Simulation summary

r2SCAN and r2SCAN+rVV10 gives MgGa₂Te₃Se (space group P1, No. 1) (remark: signs depend on the cell's orientation) an ionic contribution to the electro-optic coefficient r41 of 0.46 pm/V, an ionic contribution to the electro-optic coefficient r52 of 0.52 pm/V, an ionic contribution to the electro-optic coefficient r63 of -0.03 pm/V, an ionic contribution to the electro-optic coefficient r23 of 0.27 pm/V, an ionic contribution to the electro-optic coefficient r51 of -0.36 pm/V and an ionic contribution to the electro-optic coefficient r13 of -0.12 pm/V.